Computed values

* rhombohedral B2CaO6Ti (R-3c): PBEsol C13 76.99 GPa, C33 156.0 GPa, C44 27.37 GPa, Voigt-Reuss-Hill Poisson ratio ν_VRH 0.324, longitudinal sound velocity v_l (polycrystalline) 7.716 km/s, polycrystalline transverse sound velocity 3.936 km/s